{"formula": "amorphous InGaZnO4", "case": "O atom (bonded to 1 Ga and 3 Zn; 3.23 Å from the defect) at an O vacancy holding one H (charge +1; as H on metal; the missing O was bonded to 2 In, 1 Ga and 1 Zn; nearest metals In at 2.0 Å, Zn at 2.1 Å, Ga at 2.2 Å, In at 2.8 Å and Zn at 3.2 Å)", "xc": "HSE06 on r²SCAN geometries", "remark": "such values missed their lab check; a learned potential made the glass", "C_Q(¹⁷O) [MHz]": 4.70}